DFT results

We ran GGA-PBE on the neutral gallium vacancy (site 1 of 2) in Al$_{2}$BGa$_{2}$P$_{5}$ in Cm (30-atom host supercell) (remark: doubtful) and found that its net spin magnetisation per cell is 0.187 μ_B and its maximum spin magnetic moment on a single atom is 0.040 μ_B.